At the HSE06 hybrid DFT level, Al on Sn's site next to Ga on Sn's site in rutile SnO2 (P42/mnm) (charge -1, spin 1/2, about Cs symmetry, nucleus: Sn with 6 O at 2.06 to 2.09 Å, 4.75 Å from the atom with the most spin) (remark: the isotropic part lacks core polarization) shows a ¹¹⁹Sn isotropic hyperfine parameter of 15.4 MHz and an A_dip(¹¹⁹Sn) (A∥ = A_iso + 2A_dip) of 0.49 MHz.